Computed values

| compound | system | functional | shortest Pt-Cu distance from the solute [Å] | Bader charge of the Pt solute [e] | Voronoi volume of the Pt solute [Å³] |
|---|---|---|---|---|---|
| Pt segregated at the Σ3 (112)[1-10] symmetric tilt grain boundary in fcc Cu | most favorable segregation site, 1 solute per 0.63 nm² | r2SCAN | 2.57 | -0.73 | 12.6 |